First-principles data

r²SCAN predicts that Cd$_2$CaCs$_2$S$_4$ (C2/m) (under uniaxial strain of -1.2% in the [100] direction) has a calculated bandgap of 2.5 eV. M08-HX gives zinc-blende CdSe (F-43m) a calculated bandgap of 3.8 eV. Measurements on it find a band gap of 1.67 eV (zincblende). revPBE0 predicts that Be$_3$CdSeTe$_3$ (R3m) (at 2 GPa) has a calculated bandgap of 3.5 eV. LDA gives TlK$_2$CsCl$_4$ (P2/m) (+2.4% biaxial strain in (001), no Poisson relaxation) a calculated bandgap of 3.8 eV. r²SCAN predicts that KAg2PTe4 (I-42m) has a calculated bandgap of 0.3 eV. GW (G0W0@HSE06) predicts that PbTlKI$_4$ (Cm) has a calculated bandgap of 3.6 eV. HSEsol gives Hg$_2$Cd$_2$Mg$_2$TeS$_5$ (C2) a calculated bandgap of 1.6 eV. GGA-PBEsol gives Zn$_4$ScCa (Pmmm) (+2% (001) biaxial strain) a calculated bandgap of 0.0 eV.